Simulation summary

Crystal & Symmetry & Theory & Result \\
\hline
hafnium gallium carbide (Hf₄GaC₂) & No. 63 & r2SCAN & product of resistivity and electron mean free path along the least favourable axis 28.7 ×10⁻¹⁶ Ω m² \\
ordered CaPtAs₀.₅P₀.₅ & No. 26 & r2SCAN & product of resistivity and electron mean free path along the least favourable axis 246 ×10⁻¹⁶ Ω m² \\
intermetallic Mn₂Pd₃Au₄ & No. 12 & r2SCAN & product of resistivity and electron mean free path along the least favourable axis 24.3 ×10⁻¹⁶ Ω m² \\
intermetallic Sr₈PdAu₂ & No. 12 & r2SCAN & product of resistivity and electron mean free path along the least favourable axis 52.9 ×10⁻¹⁶ Ω m² \\
CoS₂Sb & No. 166 & r2SCAN & product of resistivity and electron mean free path along the least favourable axis 193 ×10⁻¹⁶ Ω m² \\
intermetallic Mg₃TaRh₄ & No. 47 & r2SCAN & product of resistivity and electron mean free path along the least favourable axis 23.4 ×10⁻¹⁶ Ω m² \\
chromium iron rhodium nitride (Cr₂FeRhN) & No. 25 & r2SCAN & product of resistivity and electron mean free path along the least favourable axis 27.1 ×10⁻¹⁶ Ω m² \\
ruthenium monoboride (RuB) & No. 187 & r2SCAN & product of resistivity and electron mean free path along the least favourable axis 24.8 ×10⁻¹⁶ Ω m² \\
Mg5In6Al & Immm & r2SCAN & product of resistivity and electron mean free path along the least favourable axis 10.9 ×10⁻¹⁶ Ω m² \\
intermetallic TaVIr₂ & No. 123 & r2SCAN & product of resistivity and electron mean free path along the least favourable axis 12.5 ×10⁻¹⁶ Ω m² \\
silver magnesium fluoride (Ag₅Mg₃F₁₂) & No. 189 & r2SCAN & product of resistivity and electron mean free path along the least favourable axis 223 ×10⁻¹⁶ Ω m²; degree of spin polarization of the current -93 % \\
Y2GaAlC & P4/mmm & r2SCAN & product of resistivity and electron mean free path along the least favourable axis 31.4 ×10⁻¹⁶ Ω m² \\
Cr3NiRh4 & I4/mmm & r2SCAN & product of resistivity and electron mean free path along the least favourable axis 26.3 ×10⁻¹⁶ Ω m² \\
La2Pd4Zn3Sn & P-4m2 & r2SCAN & product of resistivity and electron mean free path along the least favourable axis 34.1 ×10⁻¹⁶ Ω m² \\
intermetallic Sc₄TiPd₅ & No. 123 & r2SCAN & product of resistivity and electron mean free path along the least favourable axis 14.6 ×10⁻¹⁶ Ω m²; degree of spin polarization of the current -8 % \\
C₂SbTi₃ & No. 194 & r2SCAN & product of resistivity and electron mean free path along the least favourable axis 37.1 ×10⁻¹⁶ Ω m² \\
intermetallic Ca₃Au₂Bi₃ & No. 63 & r2SCAN+rVV10 & product of resistivity and electron mean free path along the least favourable axis 37.6 ×10⁻¹⁶ Ω m² \\
intermetallic Ag₂CdIn₂ & No. 12 & r2SCAN & product of resistivity and electron mean free path along the least favourable axis 15.8 ×10⁻¹⁶ Ω m² \\
intermetallic CaCu₅ & No. 191 & r2SCAN & product of resistivity and electron mean free path along the least favourable axis 12.6 ×10⁻¹⁶ Ω m² \\
intermetallic MnNi₄Al & No. 12 & r2SCAN & product of resistivity and electron mean free path along the least favourable axis 25.1 ×10⁻¹⁶ Ω m² \\
hafnium diphosphide (HfP₂) & No. 62 & r2SCAN & product of resistivity and electron mean free path along the least favourable axis 108 ×10⁻¹⁶ Ω m² \\
NbPd4Au3 & I4/mmm & r2SCAN & product of resistivity and electron mean free path along the least favourable axis 45.7 ×10⁻¹⁶ Ω m² \\
intermetallic CrCo₅Ga₄ & No. 123 & r2SCAN & product of resistivity and electron mean free path along the least favourable axis 30.4 ×10⁻¹⁶ Ω m²; degree of spin polarization of the current 4 % \\
intermetallic ZrRhGa₄ & No. 63 & r2SCAN & product of resistivity and electron mean free path along the least favourable axis 32.2 ×10⁻¹⁶ Ω m² \\